Simulation summary

HSE run on hexagonal HfZrCN (space group P6̄m2, #187), SL with (m, n) = (2, 2) (remark: doubtful: it includes the strain energy of another functional's geometry) finished: ΔEf = -1.47 eV/atom
SCAN run on cubic TaCo₄Cu (space group F4̄3m, #216) (remark: doubtful: it includes the strain energy of another functional's geometry) finished: ΔEf = -0.03 eV/atom
GGA-PBEsol run on orthorhombic Co₃Pt (space group Pmmn, #59) finished: ΔEf = -0.07 eV/atom
AM05 run on trigonal SnPbMg₂Se₂Te₂ (space group P3m1, #156), SL with (m, n) = (1, 1) (remark: doubtful: it includes the strain energy of another functional's geometry) finished: ΔEf = -0.64 eV/atom
LDA run on CuAgAs2S2 (space group P21/c), 2 + 2 superlattice (remark: doubtful: it includes the strain energy of another functional's geometry) finished: ΔEf = -0.14 eV/atom
r2SCAN+D3(BJ) run on BaSrIn2Sn2H2 (space group Pm), 1 + 1 superlattice (remark: doubtful: it includes the strain energy of another functional's geometry) finished: ΔEf = -0.56 eV/atom
PET-OMat-S (machine-learned potential) run on tetragonal PtNiGe (space group P4/nmm, #129) finished: ΔEf = -0.38 eV/atom
GAM run on hexagonal Zr₆GeBi₂ (space group P6̄, #174) (remark: doubtful: it relaxed to a cell whose proportions differ from the given one's by over 8%) finished: ΔEf = -0.29 eV/atom
BLYP run on tetragonal BaLa₂O₂ (space group I4/mmm, #139) (remark: doubtful: it includes the strain energy of another functional's geometry) finished: ΔEf = -2.32 eV/atom
r2SCAN+rVV10 run on LaIr2AsSi (space group I4mm) finished: ΔEf = -0.98 eV/atom
LAK run on rhombohedral ZnSiO₃ (space group R3c, #161) finished: ΔEf = -2.28 eV/atom; vs experiment: ZnSiO3 (phase not stated): formation enthalpy = -294.6 kcal/mol (298 K)
rVV10 run on monoclinic NbMoAs₄ (space group P2/m, #10), SL with (m, n) = (1, 1) (remark: doubtful: it includes the strain energy of another functional's geometry) finished: ΔEf = -0.25 eV/atom